MgCd$_2$ZnTe$_4$ (I$\bar{4}$, no. 82), gap: HSE06, wavelength: 633, pitch: 285, height: 316 by an index that was given by hand (remark: with an index that was given by hand) => efficiency η of a metalens zone (λ = 633 nm) 69.1 %, film refractive index at 633 nm 2.70, imaginary refractive index k of the film at 633 nm 0.00
Ag$_2$ZnSiO$_4$ (Pc, no. 7) by TASK => computed band gap E$_g$ 1.90 eV